DFT results

Formula  Symmetry  Theory  Remark  Energy relative to the composition-weighted average of Si5C3Ge2 and Si5C3Sn2 in their Cm forms [meV/atom]
Si5C3SnGe  Cm  r²SCAN  doubtful: the cell and its end members may not have kept one structure  24.60